At the r2SCAN level, Mn₄Fe₁₀AlB₄ [P4̄2m] shows a maximum local magnetic moment of 2.83 μB, a spontaneous magnetization of 2.00 T, a modulus of the electron spin polarization P(E_F) of 24 % and an energy change from FM to the most stable non-FM ordering of 7 meV per magnetic atom.

According to r²SCAN+rVV10 with HSE06 band edges, cubic Rb₂O (111) covered by B2 HoRh (111) (remark: this method failed a lab check: a barrier's change between two metals on one substrate; 4f levels left out) has a φ_Bn of -0.0503 eV and a φ_Bp of 2.80 eV.

At the r²SCAN+rVV10 level, Hg₅Al₂Te₈ [I4̄m2] shows a density of 6.94 g cm⁻³, an E_compound − E_competing phases of 4 meV atom⁻¹ and a crystal binding energy relative to isolated atoms of 2.38 eV/atom.

According to r²SCAN+rVV10, Ni (001)/HfO₂ (100) (polar orthorhombic hafnia structure) has an interface spacing of 1.53 Å.

According to r²SCAN+rVV10, fcc Pd (100) grown on monoclinic Ga₂O₃ (100), lattice match 2 (remark: this method failed a lab check: work of separation) has an interfacial work of separation of 1.09 J/m2.

At the r²SCAN+rVV10 with HSE06 band edges level, P63/mmc Ti(10-11) on I-42d MgGeAs2(110) (remark: this method failed a lab check: a barrier's change between two metals on one substrate) shows a φ_Bn of 0.372 eV and a φ_Bp of 1.14 eV.

At the r²SCAN+rVV10 level, Fm-3m LaN(100) on Pm-3m KMnF3(100) shows an interfacial work of separation of 1.11 J/m2, a shortest nearest-neighbour distance across the interface of 2.07 Å and an interfacial dipole energy of -0.712 eV.

At the r²SCAN+rVV10 level, Os (0001)/TaN-terminated Ta₂N (1̄21̄1) (ε-Fe2N type) shows an interfacial work of separation of 5.12 J/m2, a work of adhesion (capped at twice the metal surface energy) of 5.12 J/m2, a Young's contact angle of 66.1 deg and an interface spacing of 2.18 Å.

According to HSE06 + SOC, the InP₀.₄₃₇₅As₀.₅₆₂₅/In₀.₆₈₇₅Al₀.₃₁₂₅As₀.₂₅P₀.₇₅ heterojunction, strained to InP (001) has a conduction band lineup (In0.6875Al0.3125As0.25P0.75 measured from InP0.4375As0.5625) of 0.562 eV, a valence band lineup (InP0.4375As0.5625 measured from In0.6875Al0.3125As0.25P0.75) of 0.315 eV, a computed band gap E_g of InP0.4375As0.5625 of 0.767 eV and a computed band gap E_g of In₀.₆₈₇₅Al₀.₃₁₂₅As₀.₂₅P₀.₇₅ of 1.64 eV.

According to r²SCAN+rVV10 with HSE06 band edges, the cubic NaF (100)/cubic AlP (110) heterojunction has a valence band lineup (NaF measured from AlP) of -4.83 eV and a conduction band lineup (NaF measured from AlP) of 1.74 eV.

At the r²SCAN+rVV10 with HSE06 band edges level, Rh (001)/SrMoO₄ (112) (scheelite type) shows a φ_Bn of 1.46 eV.

At the r²SCAN+rVV10 with HSE06 band edges level, the orthorhombic Ag₂GeO₃ (011)/tetragonal MnF₂ (100) heterojunction shows a valence band lineup (Ag₂GeO₃ measured from MnF₂) of 0.708 eV and a conduction band lineup (Ag₂GeO₃ measured from MnF₂) of -2.87 eV.

At the r²SCAN+rVV10 with HSE06 band edges level, cubic KZnF₃ (110) covered by tetragonal TiAlN₂ (001) [rock salt (100)], lattice match 3 (remark: this method failed a lab check: a barrier's change between two metals on one substrate) shows a φ_Bn of 1.89 eV and a φ_Bp of 4.49 eV.

At the r²SCAN+rVV10 level, Fm-3m K2S(110) on P21/c As2Se3(010) shows an interfacial work of separation of 0.398 J/m2, a shortest nearest-neighbour distance across the interface of 2.32 Å and an interfacial dipole energy of -1.61 eV.

At the r²SCAN+rVV10 with HSE06 band edges level, the cubic CdSe (110)/orthorhombic Zn₂SnO₄ (010) [spinel (110)] heterojunction shows a valence band lineup (CdSe measured from Zn₂SnO₄) of 1.18 eV and a conduction band lineup (CdSe measured from Zn₂SnO₄) of -0.242 eV.

At the r²SCAN+rVV10 with HSE06 band edges level, the cubic Y₃Al₅O₁₂ (110)/cubic PbS (110) heterojunction shows a valence band lineup (Y₃Al₅O₁₂ measured from PbS) of -3.07 eV and a conduction band lineup (Y₃Al₅O₁₂ measured from PbS) of 2.73 eV.

According to r²SCAN+rVV10, cubic LuPd (100) grown on rhombohedral LiTaO₃ (112̄0) (remark: this method failed a lab check: work of separation) has an interfacial work of separation of 2.37 J/m2.

According to r²SCAN+rVV10, bcc Mo (100) grown on rutile IrO₂ (110) has an interfacial work of separation of 4.70 J/m2, a shortest nearest-neighbour distance across the interface of 2.06 Å and an interfacial contact potential of -2.17 eV.

At the r2SCAN level, an In contact to BAs (110) shows an interfacial energy γ of 0.838 J/m2.

According to r2SCAN, rock-salt zirconium(IV) carbide [Fm3̄m] has a density of 6.56 g cm⁻³, an E_compound − E_competing phases of -65 meV atom⁻¹, a crystal binding energy relative to isolated atoms of 7.65 eV/atom and a DOS(E_F) of 0.13 per eV per atom. As measured, it has a density of 6.56 g/cm³ (fcc) and a cohesive energy of 7.86 eV per atom (NaCl-type).

According to r²SCAN+rVV10 with HSE06 band edges, the cubic RbF (100)/monoclinic La₂Si₂O₇ (001) heterojunction has a valence band lineup (RbF measured from La₂Si₂O₇) of -0.724 eV and a conduction band lineup (RbF measured from La₂Si₂O₇) of 0.0696 eV.

At the r²SCAN+rVV10 level, cubic BaSe (100) grown on cubic Mg₂Sn (110) shows an interfacial work of separation of 0.708 J/m2, a shortest nearest-neighbour distance across the interface of 2.86 Å and an interfacial dipole energy of -1.91 eV.

According to r²SCAN+rVV10 with HSE06 band edges, zinc-blende AlSb (110) covered by tetragonal Hf₃Ge₂ (110) (remark: this method failed a lab check: a barrier's change between two metals on one substrate) has a φ_Bn of 0.882 eV and a φ_Bp of 0.672 eV.

At the r2SCAN level, Ta₃MoNi₂B₄ [Cm] shows a work of adhesion on sapphire(0001) (r2SCAN) of 3.53 J/m2 and a wetting ratio W_a/W_c on α-Al₂O₃(0001) from the r2SCAN meta-GGA of 0.42.

At the r²SCAN+rVV10 level, L21 Co₂FeAl (110) grown on orthorhombic LaGaO₃ (001), lattice match 2 (remark: this method failed a lab check: work of separation) shows an interfacial work of separation of 1.59 J/m2.

According to r2SCAN, a W contact to BAs (001) has an interfacial energy γ of 2.10 J/m2.

At the r²SCAN+rVV10 level, P21/c La2SiO5(010) on I-42d AgInTe2(001) shows an interfacial work of separation of 0.708 J/m2, a shortest nearest-neighbour distance across the interface of 2.08 Å and an interfacial dipole energy of -0.940 eV.

According to r²SCAN+rVV10, B2 HoMg (100) grown on TiSi₂ (111) [Fddd] has an interfacial work of separation of 3.17 J/m2, a shortest nearest-neighbour distance across the interface of 2.72 Å and an interfacial contact potential of -1.53 eV.

According to r²SCAN+rVV10 with HSE06 band edges, orthorhombic AlGaN₂ (100) [wurtzite (11-20)] covered by rutile IrO₂ (100) (remark: this method failed a lab check: a barrier's change between two metals on one substrate) has a φ_Bn of 2.22 eV and a φ_Bp of 2.16 eV.

At the r²SCAN+rVV10 level, cubic Ir (111) grown on bcc Nb (110), lattice match 2 shows an interfacial work of separation of 5.96 J/m2, a shortest nearest-neighbour distance across the interface of 2.50 Å and an interfacial contact potential of 0.920 eV.

According to r²SCAN+rVV10, orthorhombic CaSO₄ (100) grown on hexagonal CdS (101̄0), lattice match 2 has an interfacial work of separation of 0.271 J/m2, a shortest nearest-neighbour distance across the interface of 2.47 Å and an interfacial dipole energy of -0.301 eV.

At the r²SCAN+rVV10 level, Er₂OsIr [P4/mmm] (partner: Cu(001)) shows a r2SCAN+rVV10 work of adhesion W_ad with Cu(001) of 4.23 J/m2.